Computed values

r2SCAN+DMFT at 600 K with a fixed double counting, paramagnetic run on SnFeNb (space group F-43m, No. 216), double counting: fixed, kelvin: 600 finished: Eg (DMFT, paramagnetic) = 0.0 eV, largest long-lived local moment along one axis in paramagnetic DMFT = 1.00 μB, max. local √⟨m_z²⟩ (DMFT) = 1.90 μB
HSE06 run on carborundum (SiC) (space group Aem2, No. 39) finished: theoretical E_gap = 3.15 eV [experiment: SiC (2H, P63mc): band gap 3.3 eV (indirect)]
r2SCAN+rVV10 run on CdHg3K8Te4 (space group Pm-3m, No. 221) finished: calculated density = 4.61 g/cm3, atomization energy per atom = 2.17 eV/atom
r2SCAN run on Ni2Y2O7 (space group Imma, No. 74) finished: shear elastic modulus = 115 GPa, tensile modulus = 291 GPa
r2SCAN+rVV10 run on silicon monotelluride (SiTe) (space group P21/c, No. 14) finished: net magnetic moment μ = 0.00 μ_B/atom
r2SCAN+rVV10 run on GaGe3As4 (space group P4332, No. 212) finished: shear elastic modulus = 25 GPa, tensile modulus = 61 GPa
r2SCAN run on Al2GaFeMn2 (space group P4/mmm, No. 123) (remark: the magnetic order is undecided) finished: net magnetic moment μ = 0.00 μ_B/atom
r2SCAN+rVV10 run on Ca3LaAsSe3 (space group I-43m), (310) surface finished: surface energy σ = 0.77 J/m2
r2SCAN run on Nd4CaSb4Te (space group I4/mmm, No. 139) finished: heat of formation = -1.52 eV/atom
r2SCAN+rVV10 run on Hf2CsTe3Se (space group R-3m, No. 166) finished: heat of formation = -1.19 eV/atom
r2SCAN+rVV10 run on Zr2TlAsSe2 (space group R-3m, No. 166) finished: calculated density = 7.21 g/cm3, signed distance to the hull of all other phases (positive above) = -4 meV per atom, atomization energy per atom = 5.06 eV/atom, N(EF) = 0.25 per eV per atom
HSE06 run on BaThAs2 (space group R-3m) finished: heat of formation = -1.53 eV/atom
r2SCAN run on Pt4Ag3Au5 (space group P-3m1) finished: calculated density = 17.44 g/cm3, signed distance to the hull of all other phases (positive above) = 22 meV per atom, atomization energy per atom = 4.07 eV/atom, N(EF) = 0.36 per eV per atom
r2SCAN+rVV10 run on HgPtO2 (space group P63/mmc) finished: cell volume per atom = 15.8 Å³ per atom
HSE06+D3 run on K7AsS2 (space group P63/mmc, No. 194) finished: net magnetic moment μ = 0.00 μ_B/atom
r2SCAN run on Ba5SrMg2Si4O16 (space group C2), (001) surface finished: ionization potential (IP) = 5.68 eV
PBEsol run on Fe12Co9Ge2C6 (space group Fm-3m) finished: net magnetic moment μ = 0.34 μ_B/atom
r2SCAN run on Ir3PtPb4O14 (10-1) (space group C2/m, No. 12) finished: surface energy σ = 1.18 J/m2
r2SCAN+U run on V4NbPa3ThSi3O28 (space group P1, No. 1) finished: cell volume per atom = 19.1 Å³ per atom
r2SCAN+rVV10 run on Ga2PtIrMg3Li (space group P-3m1, No. 164) finished: B0 = 88 GPa
r2SCAN run on Zn2CaBa2 (001) (space group I4/mmm, No. 139) (remark: on (001), with the saddle 0.44 eV below the gas) finished: r2SCAN N2(g) dissociative chemisorption barrier = 0.00 eV
r2SCAN+rVV10 run on AgLu2LiO4 (space group P-3m1, No. 164) finished: electron density-of-states effective mass = 1.02 m_0, density of states effective mass of holes mdh = 11.89 m_0, smallest splitting between the lowest and next conduction bands near the conduction band minimum = 1.74 eV, smallest principal value of the conduction-band effective mass tensor = 0.84 m_0, heaviest principal electron mass = 1.34 m_0, splitting between the spin-up and spin-down conduction band minima = 0.00 eV
r2SCAN+rVV10 run on CdZn3Sb2N6 (space group P21) finished: cell volume per atom = 13.4 Å³ per atom
r2SCAN run on AlCuF6 (space group R-3, No. 148) finished: calculated density = 4.00 g/cm3, signed distance to the hull of all other phases (positive above) = 36 meV per atom, atomization energy per atom = 4.32 eV/atom
r2SCAN+rVV10 run on Nb6Ta7Te26 (100) (space group Ama2, No. 40) finished: surface energy σ = 0.15 J/m2
r2SCAN+rVV10 run on TcHg10PbSe4S8 (space group P1, No. 1) finished: cell volume per atom = 24.0 Å³ per atom
HSE06 run on Li4NaK27Si32 (space group R3, No. 146) finished: theoretical minimum direct energy gap = 2.24 eV
HSE06+D3 run on α-germanium(II) selenide finished: net magnetic moment μ = 0.00 μ_B/atom
r2SCAN run on Zn4PS2Br (space group I-42m), (112) surface finished: surface energy σ = 0.53 J/m2
r2SCAN run on InTaRu2 (space group Fm-3m, No. 225) finished: shear elastic modulus = 124 GPa, tensile modulus = 317 GPa
HSE06 run on Ca5Mg4N6 (space group P21/c) finished: theoretical E_gap = 2.89 eV
the study of doping limits (r2SCAN+rVV10, against HSE06's band edges) run on calcium dioxide (CaO2) (space group C2/c, No. 15) finished: n-type Fermi-level pinning position below the conduction band edge = 2.69 eV